Relaxed structures from a DFT study of interstitial H near the interface of SiO2 on GaN(1-100)

They can include metastable forms and reference structures, such as a clean host or a free molecule. Learned potentials proposed many of the starting structures, and made any amorphous part.

A periodic cell (Ga80H5N80O70Si35, charge +1), relaxed in r2SCAN:
270
Lattice="12.7344 0 0 0 10.3688 0 -0.7418 0.9081 25.2844" pbc="T T T"
N 10.903 4.741 0.406
Ga 10.91 2.769 0.609
N 4.579 4.842 0.628
Ga 1.405 8.039 0.646
N 10.866 9.904 0.63
N 1.475 10.037 0.616
Ga 1.409 2.818 0.719
N 7.719 4.617 0.688
N 1.402 4.762 0.677
Ga 10.928 7.941 0.661
Ga 7.743 8.015 0.694
Ga 4.603 2.885 0.795
Ga 4.56 8.053 0.809
N 4.627 10.01 0.816
Ga 7.741 2.702 0.923
N 7.712 9.986 0.889
Ga 12.519 0.257 1.527
Ga 9.338 5.373 1.549
Ga 12.486 5.435 1.484
N 12.514 2.203 1.578
Ga 2.981 5.48 1.609
N 9.346 7.322 1.626
N 12.55 7.391 1.586
Ga 9.349 0.224 1.731
Ga 3.015 0.289 1.727
N 2.991 2.236 1.684
N 9.412 2.168 1.718
Ga 6.177 5.425 1.657
N 2.929 7.424 1.682
N 6.167 7.37 1.682
Ga 6.161 0.268 1.832
N 6.123 2.206 1.815
N 12.507 4.794 3.349
Ga 12.513 2.833 3.432
N 2.975 4.812 3.438
N 9.351 4.78 3.413
Ga 12.533 8.012 3.438
N 12.532 9.977 3.377
Ga 9.373 2.829 3.523
Ga 2.975 2.859 3.515
N 6.157 4.801 3.49
Ga 2.949 8.025 3.52
Ga 6.164 8.001 3.528
Ga 9.352 7.976 3.474
N 9.357 9.934 3.521
N 2.973 9.982 3.511
Ga 6.156 2.852 3.601
N 6.154 9.951 3.6
Ga 1.356 5.432 4.35
Ga 10.963 0.229 4.392
Ga 1.357 0.255 4.386
N 1.361 2.209 4.378
N 7.778 2.188 4.441
N 10.963 2.185 4.409
Ga 4.555 5.443 4.409
Ga 7.771 5.424 4.396
Ga 10.946 5.424 4.354
N 1.358 7.384 4.414
N 4.547 7.388 4.426
N 7.766 7.368 4.42
N 10.959 7.373 4.388
Ga 4.552 0.25 4.469
Ga 7.773 0.231 4.458
N 4.546 2.203 4.453
Ga 1.364 2.837 6.226
Ga 10.941 2.832 6.244
N 1.364 4.792 6.192
N 4.561 4.795 6.239
N 7.763 4.785 6.23
N 10.937 4.787 6.198
Ga 10.956 8.01 6.242
N 1.369 9.974 6.215
N 10.952 9.963 6.224
Ga 4.557 2.842 6.278
Ga 7.768 2.832 6.273
Ga 1.371 8.019 6.26
Ga 4.55 8.017 6.276
Ga 7.76 8.01 6.265
N 4.549 9.967 6.276
N 7.761 9.961 6.274
N 2.953 2.195 7.143
Ga 2.953 5.432 7.143
N 6.165 2.194 7.163
N 9.357 2.192 7.181
N 12.52 2.191 7.155
Ga 6.167 5.426 7.158
Ga 9.357 5.421 7.159
Ga 12.518 5.427 7.153
N -0.199 7.378 7.205
N 2.954 7.384 7.202
N 6.151 7.376 7.169
N 9.366 7.372 7.157
Ga -0.206 10.605 7.165
Ga 2.95 10.609 7.169
Ga 6.154 10.607 7.17
Ga 9.364 10.605 7.164
Ga -0.226 2.834 8.986
Ga 2.959 2.835 8.971
Ga 6.165 2.838 8.997
Ga 9.341 2.832 9.025
N -0.223 4.79 8.99
N 2.952 4.792 8.971
N 6.169 4.791 8.993
N 9.352 4.782 8.996
Ga 6.143 8.014 9.013
Ga 9.37 8.014 8.993
N -0.207 9.963 8.992
N 2.954 9.967 8.992
N 6.145 9.963 8.987
N 9.352 9.969 8.991
Ga -0.181 8.015 9.064
Ga 2.955 8.023 9.064
N 1.368 2.174 9.859
N 4.564 2.182 9.863
N 10.932 2.197 9.941
Ga 4.556 5.438 9.879
Ga 7.767 5.404 9.94
Ga 1.368 5.452 9.912
N 7.764 7.356 9.863
Ga 1.377 10.578 9.941
Ga 4.549 10.591 9.913
Ga 7.737 10.621 9.881
Ga 10.944 10.606 9.916
N 7.74 2.208 9.953
Ga 10.928 5.41 9.954
N 4.549 7.388 9.982
N 10.951 7.364 9.952
N 1.399 7.396 10.081
Ga 1.373 2.866 11.637
Ga 4.547 2.843 11.664
N 1.356 4.829 11.719
N 4.557 4.8 11.68
Ga 7.771 8.031 11.65
N 10.945 9.95 11.729
N 4.527 9.956 11.731
N 7.719 9.976 11.678
Ga 7.71 2.832 11.817
Ga 10.936 2.845 11.78
N 7.783 4.774 11.799
N 10.903 4.793 11.804
Ga 10.954 8.002 11.776
N 1.382 9.929 11.763
Ga 4.572 8.022 11.85
Ga 1.408 8.01 12.02
N 2.945 2.224 12.52
N -0.168 2.143 12.611
N 9.333 2.145 12.646
N 6.247 7.332 12.616
Ga 9.322 10.581 12.6
N 6.084 2.138 12.719
Ga 2.979 5.409 12.657
Ga 6.143 5.376 12.655
N 9.318 7.418 12.655
Ga -0.206 10.542 12.698
Ga 6.13 10.544 12.67
Ga 2.957 10.613 12.723
Ga -0.218 5.366 12.754
Ga 9.339 5.437 12.811
N -0.247 7.319 12.911
N 3.096 7.365 13.113
H 9.362 2.422 13.629
Si 0.029 2.757 14.241
Si 2.886 2.861 14.164
O 2.874 4.448 14.161
O 5.985 4.408 14.187
O 6.09 9.537 14.196
O 9.163 9.773 14.199
H 2.878 10.281 14.199
Si 5.748 2.836 14.323
O -0.199 4.339 14.258
Si 6.37 7.965 14.263
Si 9.216 8.177 14.263
O -0.23 9.613 14.277
Si 12.146 8.071 14.516
O 9.462 5.028 14.59
O 1.498 2.294 14.784
O 4.265 2.352 14.823
Si 3.627 7.478 14.889
O 7.827 7.596 14.899
O 11.633 1.924 15.047
O 5.206 7.081 14.958
O 10.603 7.747 14.951
O 6.668 2.143 15.422
O 3.668 8.918 15.685
O 0.166 7.376 15.759
O 2.85 6.449 15.86
Si 9.354 4.713 16.161
O 7.899 4.128 16.517
Si 11.361 2.297 16.589
O 10.384 3.551 16.618
Si 7.257 2.696 16.813
O 8.22 1.46 17.145
O 0.038 2.71 17.248
O 9.595 5.887 17.25
Si 3.887 9.176 17.282
O 10.768 1.043 17.418
Si 0.094 7.591 17.373
Si 2.785 6.427 17.489
O 0.388 9.174 17.569
O 2.789 10.309 17.67
O 1.242 6.6 17.952
O 3.622 7.729 17.985
O 5.283 9.652 17.988
O 6.279 2.954 18.058
Si 9.347 1.089 18.19
O 3.424 5.113 18.177
O 11.477 7.302 18.195
Si 1.422 9.999 18.477
Si 10.116 6.545 18.62
Si 0.43 2.513 18.797
O 9.042 10.046 18.843
O 0.795 0.971 19.084
O 1.641 3.471 19.12
O 8.946 7.522 19.164
O 9.383 2.267 19.311
Si 3.102 4.032 19.346
O 4.145 2.811 19.398
Si 5.733 2.572 19.516
Si 5.621 9.869 19.581
O 11.94 2.961 19.738
O 1.799 9.011 19.683
O 6.049 1.031 19.849
Si 8.526 8.907 19.839
O 10.433 5.605 19.931
O 6.918 8.985 20.04
Si 10.578 2.429 20.387
O 4.298 9.579 20.501
O 6.386 3.438 20.731
O 3.12 4.68 20.821
Si 2.915 8.784 20.802
O 10.889 0.921 20.899
O 3.283 7.243 20.932
O 8.162 5.346 21.167
O 5.471 5.845 21.222
Si 9.763 5.094 21.322
O 9.373 9.114 21.251
O 10.09 3.505 21.484
Si 6.682 4.804 21.538
Si 3.873 5.892 21.53
Si 10.67 9.933 21.729
O 12.043 9.04 21.793
O 2.063 9.197 22.131
O 10.357 5.792 22.7
Si 0.605 9.219 22.771
O 3.478 5.8 23.111
O 6.683 4.688 23.165
O 0.301 10.906 23.155
O 10.645 10.593 23.26
H 11.997 10.969 23.257
O 2.623 0.874 23.829
O 8.248 11.024 23.804
O 8.267 6.619 23.929
O 5.441 11.071 23.874
Si 9.874 6.5 24.09
O 5.628 6.84 24.129
Si 6.896 5.868 24.244
O 0.538 8.457 24.164
Si 9.737 1.089 24.311
O 10.413 7.984 24.335
Si 1.159 1.326 24.354
O 10.103 2.642 24.368
O 0.785 2.865 24.382
Si 4.038 6.632 24.368
Si 6.88 1.159 24.531
Si 4.044 1.292 24.495
O 4.056 2.886 24.533
O 3.46 8.11 24.518
H 7.053 8.738 24.467
O 6.993 2.732 24.641
H 0.696 5.992 24.99

A periodic cell (Ga80H5N80O70Si35, net moment 1 μB), relaxed in r2SCAN:
270
Lattice="12.7344 0 0 0 10.3688 0 -0.7418 0.9081 25.2844" pbc="T T T"
N 10.892 4.712 0.389
N 1.402 4.758 0.649
N 4.579 4.853 0.612
Ga 1.408 8.045 0.6
N 10.849 9.916 0.606
N 1.474 10.038 0.577
Ga 1.419 2.808 0.663
Ga 10.916 2.786 0.672
N 7.716 4.623 0.674
Ga 10.94 7.922 0.66
Ga 7.735 8.018 0.686
Ga 4.601 2.898 0.793
Ga 4.554 8.069 0.8
N 4.629 10.026 0.801
Ga 7.733 2.711 0.918
N 7.703 9.993 0.875
Ga 12.548 0.233 1.499
N 12.516 2.186 1.543
Ga 12.501 5.437 1.475
Ga 9.329 5.378 1.552
Ga 2.976 5.486 1.592
N 9.344 7.326 1.615
N 12.557 7.39 1.575
Ga 9.338 0.212 1.723
Ga 2.996 0.286 1.685
N 2.987 2.238 1.657
N 9.415 2.156 1.697
Ga 6.169 5.434 1.652
N 2.927 7.427 1.664
N 6.165 7.378 1.673
Ga 6.15 0.27 1.829
N 6.127 2.21 1.809
N 12.51 4.783 3.334
Ga 12.521 2.824 3.418
N 2.977 4.808 3.421
N 9.351 4.772 3.405
Ga 12.538 8.006 3.428
N 12.531 9.97 3.357
Ga 9.375 2.823 3.522
Ga 2.973 2.855 3.493
N 6.157 4.8 3.481
Ga 2.947 8.024 3.502
Ga 6.162 7.998 3.522
Ga 9.354 7.97 3.47
N 9.357 9.928 3.509
N 2.973 9.981 3.484
Ga 6.156 2.852 3.597
N 6.155 9.948 3.593
Ga 1.36 5.425 4.34
Ga 10.951 5.416 4.344
Ga 1.361 0.244 4.369
Ga 10.969 0.22 4.379
N 1.364 2.2 4.363
N 4.544 2.199 4.44
N 7.781 2.182 4.431
N 10.967 2.177 4.395
Ga 4.551 5.439 4.4
Ga 7.769 5.419 4.392
N 1.361 7.377 4.405
N 4.545 7.384 4.416
N 7.767 7.363 4.413
N 10.961 7.366 4.379
Ga 4.545 0.244 4.454
Ga 7.772 0.224 4.452
Ga 1.367 2.828 6.214
Ga 10.945 2.823 6.234
N 1.368 4.783 6.185
N 4.562 4.787 6.231
N 7.765 4.777 6.226
N 10.94 4.777 6.19
Ga 10.96 8 6.234
N 1.371 9.965 6.204
N 10.954 9.954 6.214
Ga 4.557 2.835 6.266
Ga 7.77 2.824 6.267
Ga 1.374 8.01 6.251
Ga 4.549 8.01 6.266
Ga 7.761 8.001 6.259
N 4.55 9.96 6.266
N 7.763 9.953 6.269
N -0.211 2.181 7.148
N 2.955 2.185 7.138
Ga 2.954 5.423 7.137
Ga 6.166 5.418 7.15
Ga 12.521 5.417 7.145
N 6.166 2.186 7.156
N 9.361 2.182 7.175
Ga 9.36 5.412 7.151
N -0.196 7.369 7.199
N 2.956 7.375 7.198
N 6.151 7.368 7.164
N 9.369 7.363 7.153
Ga -0.203 10.595 7.155
Ga 2.951 10.6 7.16
Ga 6.153 10.598 7.161
Ga 9.367 10.596 7.156
Ga -0.222 2.823 8.978
Ga 2.962 2.825 8.964
Ga 6.168 2.829 8.989
Ga 9.346 2.822 9.018
N -0.219 4.779 8.987
N 2.955 4.782 8.97
N 6.171 4.781 8.989
N 9.355 4.772 8.993
Ga 6.144 8.004 9.006
Ga 9.373 8.004 8.986
N -0.203 9.952 8.987
N 2.957 9.957 8.989
N 6.147 9.954 8.982
N 9.356 9.959 8.988
Ga -0.177 8.004 9.056
Ga 2.957 8.012 9.058
N 1.371 2.163 9.858
N 4.567 2.171 9.863
N 10.936 2.186 9.94
Ga 1.37 5.442 9.907
Ga 4.559 5.428 9.873
Ga 7.769 5.394 9.93
Ga 10.932 5.4 9.947
N 7.767 7.346 9.86
Ga 1.38 10.567 9.935
Ga 4.551 10.58 9.906
Ga 7.74 10.612 9.873
Ga 10.948 10.596 9.909
N 7.743 2.198 9.95
N 4.552 7.378 9.982
N 10.955 7.353 9.951
N 1.402 7.385 10.082
Ga 1.377 2.855 11.634
Ga 7.774 8.022 11.644
Ga 4.553 2.832 11.66
N 1.358 4.817 11.72
N 4.562 4.79 11.679
N 4.532 9.946 11.73
N 10.95 9.94 11.727
N 7.723 9.967 11.675
Ga 7.714 2.821 11.81
Ga 10.942 2.835 11.776
N 7.785 4.764 11.794
N 10.907 4.782 11.803
Ga 4.574 8.011 11.846
Ga 10.959 7.991 11.771
N 1.386 9.918 11.762
Ga 1.413 7.997 12.015
N 2.95 2.214 12.522
N -0.163 2.131 12.618
N 9.338 2.136 12.645
N 6.252 7.322 12.617
Ga 9.326 10.571 12.593
N 6.091 2.127 12.725
Ga 2.982 5.4 12.651
Ga 6.147 5.365 12.65
N 9.322 7.41 12.654
Ga -0.201 10.529 12.696
Ga 6.134 10.533 12.666
Ga 2.961 10.601 12.72
Ga -0.215 5.353 12.752
Ga 9.34 5.429 12.798
N -0.243 7.307 12.917
N 3.105 7.353 13.121
H 9.365 2.414 13.628
Si 0.037 2.746 14.245
Si 2.895 2.852 14.163
O 2.883 4.439 14.159
O 5.993 4.4 14.187
O 6.097 9.528 14.197
O 9.171 9.765 14.196
H 2.885 10.274 14.198
Si 5.757 2.827 14.324
O -0.2 4.327 14.262
Si 6.376 7.955 14.261
Si 9.221 8.168 14.259
O -0.226 9.601 14.281
Si 12.15 8.059 14.519
O 9.446 5.016 14.581
O 1.509 2.291 14.792
O 4.274 2.345 14.827
Si 3.636 7.46 14.889
O 7.834 7.591 14.901
O 5.218 7.07 14.965
O 10.605 7.737 14.954
O 11.655 1.908 15.066
O 6.676 2.146 15.437
O 3.676 8.9 15.687
O 0.164 7.366 15.771
O 2.861 6.43 15.864
Si 9.343 4.705 16.148
O 7.881 4.15 16.532
Si 11.361 2.3 16.598
O 10.35 3.524 16.6
Si 7.252 2.711 16.827
O 8.231 1.493 17.178
O 9.627 5.87 17.235
O 0.016 2.757 17.274
Si 3.897 9.158 17.284
O 10.778 1.053 17.446
Si 0.105 7.576 17.386
Si 2.796 6.409 17.492
O 0.394 9.159 17.586
O 2.799 10.294 17.66
O 1.255 6.584 17.955
O 3.634 7.71 17.984
O 5.295 9.626 17.991
O 6.27 2.96 18.071
Si 9.354 1.085 18.213
O 3.43 5.091 18.181
O 11.497 7.268 18.222
Si 1.436 9.994 18.48
Si 10.128 6.512 18.617
Si 0.426 2.52 18.813
O 9.048 10.016 18.807
O 0.803 0.978 19.055
O 1.626 3.487 19.148
O 8.949 7.48 19.145
O 9.395 2.231 19.374
O 4.121 2.764 19.376
Si 3.105 4.01 19.352
Si 5.711 2.542 19.515
Si 5.639 9.836 19.586
O 1.824 9.025 19.69
O 6.054 1.007 19.838
O 11.942 2.944 19.778
Si 8.562 8.879 19.825
O 10.425 5.539 19.923
O 6.952 8.969 20.036
Si 10.606 2.366 20.435
O 4.327 9.537 20.511
O 6.34 3.411 20.743
O 3.165 4.641 20.83
Si 2.923 8.764 20.82
O 3.284 7.209 20.867
O 10.917 0.886 20.962
O 8.163 5.266 21.155
O 5.486 5.848 21.212
O 9.448 9.057 21.194
Si 9.76 5.058 21.321
Si 6.662 4.778 21.537
Si 3.882 5.89 21.517
O 10.116 3.453 21.567
O -0.632 8.953 21.747
Si 10.75 9.853 21.751
O 2.1 9.139 22.153
O 10.349 5.729 22.708
Si 0.615 9.275 22.782
O 3.479 5.819 23.094
O 0.325 10.863 23.095
O 6.672 4.675 23.161
H 10.152 2.977 23.341
O 10.551 10.36 23.273
O 2.635 0.941 23.817
O 8.202 11.013 23.767
O 8.265 6.598 23.891
O 5.438 11.11 23.859
Si 9.865 6.473 24.09
O 5.63 6.841 24.102
O 0.552 8.421 24.146
Si 1.095 1.296 24.243
O 10.122 2.549 24.232
Si 6.888 5.865 24.234
Si 9.724 0.895 24.254
O 0.732 2.853 24.335
Si 4.039 6.646 24.356
O 10.424 7.934 24.35
Si 6.867 1.177 24.527
Si 4.038 1.329 24.486
O 4.116 2.924 24.529
O 3.481 8.128 24.505
H 7.056 8.733 24.46
O 7.073 2.743 24.633
H 0.693 6.017 24.971

A periodic cell (Ga80H5N80O70Si35, net moment 1 μB), relaxed in r2SCAN:
270
Lattice="12.7344 0 0 0 10.3688 0 -0.7418 0.9081 25.2844" pbc="T T T"
N 10.903 4.741 0.39
Ga 10.912 2.77 0.604
N 4.582 4.843 0.621
Ga 1.406 8.04 0.647
N 10.865 9.904 0.623
N 1.481 10.038 0.607
Ga 1.41 2.82 0.716
N 7.721 4.617 0.678
N 1.404 4.763 0.669
Ga 10.929 7.941 0.66
Ga 7.744 8.015 0.692
Ga 4.606 2.886 0.795
Ga 4.561 8.054 0.809
N 4.63 10.013 0.808
Ga 7.744 2.703 0.922
N 7.714 9.988 0.882
Ga 12.521 0.256 1.526
Ga 9.342 5.372 1.55
Ga 12.487 5.434 1.482
N 12.515 2.202 1.57
Ga 2.982 5.479 1.608
N 9.346 7.322 1.62
N 12.551 7.391 1.579
Ga 9.351 0.223 1.732
Ga 3.017 0.29 1.727
N 2.994 2.237 1.678
N 9.414 2.167 1.713
Ga 6.18 5.426 1.658
N 2.932 7.424 1.676
N 6.168 7.371 1.677
Ga 6.163 0.268 1.831
N 6.126 2.207 1.811
N 12.509 4.791 3.345
Ga 12.515 2.832 3.429
N 2.978 4.811 3.435
N 9.353 4.777 3.41
Ga 12.534 8.01 3.437
N 12.533 9.974 3.373
Ga 9.375 2.827 3.523
Ga 2.976 2.858 3.514
N 6.159 4.799 3.487
Ga 2.951 8.022 3.519
Ga 6.165 7.999 3.527
Ga 9.353 7.973 3.473
N 9.358 9.931 3.518
N 2.975 9.979 3.507
Ga 6.158 2.851 3.601
N 6.156 9.949 3.597
Ga 1.357 5.429 4.349
Ga 10.966 0.226 4.391
Ga 1.358 0.252 4.384
N 1.364 2.206 4.376
N 7.78 2.185 4.44
N 10.965 2.182 4.407
Ga 4.556 5.44 4.409
Ga 7.773 5.421 4.396
Ga 10.948 5.42 4.352
N 1.359 7.381 4.412
N 4.55 7.386 4.424
N 7.768 7.366 4.418
N 10.96 7.37 4.386
Ga 4.554 0.247 4.468
Ga 7.775 0.228 4.458
N 4.548 2.2 4.451
Ga 1.366 2.835 6.224
Ga 10.942 2.829 6.242
N 1.367 4.789 6.194
N 4.563 4.792 6.24
N 7.764 4.782 6.231
N 10.939 4.784 6.199
Ga 10.957 8.006 6.24
N 1.371 9.971 6.216
N 10.953 9.96 6.224
Ga 4.559 2.84 6.276
Ga 7.769 2.83 6.272
Ga 1.373 8.016 6.259
Ga 4.551 8.014 6.275
Ga 7.761 8.007 6.264
N 4.551 9.964 6.277
N 7.762 9.958 6.275
N 2.955 2.191 7.144
Ga 2.954 5.43 7.143
N 6.167 2.192 7.165
N 9.358 2.189 7.183
N 12.522 2.188 7.156
Ga 6.168 5.424 7.157
Ga 9.359 5.418 7.158
Ga 12.519 5.424 7.151
N -0.198 7.375 7.205
N 2.956 7.382 7.204
N 6.152 7.374 7.172
N 9.367 7.37 7.159
Ga -0.205 10.603 7.163
Ga 2.951 10.606 7.168
Ga 6.155 10.605 7.17
Ga 9.365 10.603 7.163
Ga -0.225 2.832 8.984
Ga 2.96 2.833 8.968
Ga 6.167 2.837 8.996
Ga 9.342 2.83 9.024
N -0.222 4.788 8.994
N 2.954 4.79 8.976
N 6.171 4.789 8.997
N 9.353 4.78 9
Ga 6.144 8.012 9.012
Ga 9.37 8.012 8.992
N -0.206 9.961 8.995
N 2.956 9.966 8.996
N 6.146 9.962 8.991
N 9.352 9.967 8.995
Ga -0.18 8.013 9.06
Ga 2.956 8.021 9.063
N 1.369 2.172 9.861
N 4.565 2.18 9.867
N 10.932 2.196 9.945
Ga 4.557 5.438 9.879
Ga 7.768 5.403 9.939
Ga 1.369 5.452 9.91
N 7.765 7.355 9.869
Ga 1.378 10.577 9.939
Ga 4.55 10.59 9.912
Ga 7.738 10.621 9.881
Ga 10.945 10.605 9.914
N 7.741 2.207 9.958
Ga 10.929 5.409 9.953
N 4.55 7.387 9.988
N 10.952 7.363 9.956
N 1.4 7.395 10.086
Ga 1.374 2.867 11.634
Ga 4.548 2.844 11.661
N 1.356 4.83 11.723
N 4.559 4.801 11.685
Ga 7.771 8.031 11.652
N 4.529 9.957 11.736
N 7.72 9.977 11.684
N 10.945 9.95 11.732
Ga 7.711 2.832 11.816
Ga 10.937 2.846 11.778
N 7.784 4.775 11.805
N 10.903 4.794 11.809
Ga 10.954 8.002 11.774
N 1.383 9.93 11.767
Ga 4.572 8.022 11.85
Ga 1.409 8.009 12.015
N 2.946 2.227 12.525
N -0.167 2.144 12.615
N 6.248 7.334 12.625
Ga 9.323 10.582 12.6
N 6.084 2.14 12.725
N 9.334 2.147 12.65
Ga 2.979 5.412 12.656
Ga 6.144 5.377 12.656
N 9.32 7.42 12.662
Ga -0.205 10.542 12.696
Ga 6.131 10.545 12.672
Ga 2.957 10.614 12.722
Ga -0.217 5.367 12.753
Ga 9.34 5.438 12.81
N -0.247 7.321 12.917
N 3.102 7.366 13.126
H 9.363 2.425 13.633
Si 0.031 2.761 14.24
Si 2.887 2.864 14.165
O 5.986 4.412 14.195
O 2.875 4.452 14.165
O 6.094 9.542 14.204
O 9.168 9.777 14.204
H 2.879 10.292 14.201
Si 5.747 2.839 14.322
O -0.199 4.342 14.264
Si 6.374 7.969 14.268
Si 9.219 8.18 14.265
O -0.231 9.617 14.283
Si 12.147 8.074 14.514
O 9.461 5.027 14.595
O 1.499 2.3 14.79
O 4.266 2.358 14.831
Si 3.632 7.477 14.888
O 7.831 7.603 14.909
O 5.213 7.09 14.976
O 10.605 7.751 14.96
O 11.634 1.93 15.051
O 6.669 2.148 15.422
O 3.664 8.919 15.689
O 0.168 7.381 15.761
O 2.855 6.45 15.866
Si 9.357 4.715 16.163
O 7.906 4.126 16.53
Si 11.364 2.302 16.59
O 10.393 3.561 16.631
Si 7.254 2.697 16.812
O 8.213 1.459 17.15
O 9.594 5.894 17.249
O 0.042 2.704 17.254
Si 3.889 9.177 17.282
O 10.766 1.047 17.418
Si 0.096 7.596 17.372
Si 2.787 6.431 17.491
O 0.387 9.18 17.573
O 2.793 10.31 17.675
O 1.245 6.608 17.955
O 3.626 7.731 17.991
O 5.285 9.654 17.987
O 6.268 2.955 18.053
Si 9.346 1.093 18.19
O 3.423 5.116 18.181
O 11.48 7.305 18.197
Si 1.425 10 18.48
Si 10.117 6.548 18.619
Si 0.431 2.512 18.803
O 9.044 10.048 18.845
O 0.802 0.972 19.094
O 1.639 3.474 19.124
O 8.948 7.526 19.163
O 9.382 2.272 19.309
O 4.141 2.812 19.401
Si 3.1 4.035 19.351
Si 5.731 2.574 19.514
Si 5.622 9.871 19.58
O 11.94 2.959 19.741
O 1.803 9.006 19.681
O 6.049 1.033 19.845
Si 8.529 8.91 19.841
O 10.434 5.605 19.925
O 6.92 8.988 20.038
Si 10.575 2.429 20.388
O 4.299 9.582 20.498
O 6.388 3.439 20.724
O 3.118 4.684 20.823
Si 2.917 8.785 20.803
O 10.883 0.919 20.892
O 3.289 7.245 20.929
O 8.161 5.346 21.154
O 5.471 5.843 21.211
Si 9.762 5.098 21.32
O 9.375 9.114 21.25
O 10.088 3.508 21.48
Si 6.683 4.805 21.534
Si 3.875 5.895 21.533
Si 10.671 9.935 21.733
O 12.046 9.045 21.785
O 2.064 9.202 22.126
O 10.359 5.8 22.688
Si 0.606 9.224 22.771
O 3.477 5.803 23.109
O 0.306 10.911 23.148
O 6.684 4.686 23.156
O 10.647 10.597 23.256
H 12.005 10.977 23.255
O 2.628 0.88 23.817
O 8.248 11.027 23.793
O 8.267 6.614 23.906
O 5.443 11.077 23.863
Si 9.873 6.502 24.086
O 5.629 6.836 24.108
Si 6.898 5.866 24.24
O 0.539 8.457 24.157
Si 9.735 1.091 24.31
O 10.405 7.99 24.322
Si 1.166 1.33 24.353
O 10.101 2.643 24.357
O 0.788 2.868 24.372
Si 4.041 6.634 24.368
Si 6.882 1.161 24.528
Si 4.047 1.296 24.492
O 4.059 2.89 24.526
O 3.468 8.115 24.509
H 7.048 8.739 24.464
O 6.995 2.734 24.636
H 0.698 5.996 24.983
